Computed values

Crystal, Symmetry, Case, Method, Surface formation energy [J/m2]
LiCa4GaAs2Te3(1 0 2), P2/m, -, r2SCAN+rVV10, 0.6
KTiO(OH)3, R-3c, (01-12) surface, r²SCAN, 0.3
Rh2TiSn, I4/mmm, (213) surface, r²SCAN, 1.7
lithium indium zirconium sulfide LiInZr2S6, I4_1/amd, (1 1 0)-oriented surface, r2SCAN+rVV10, 0.6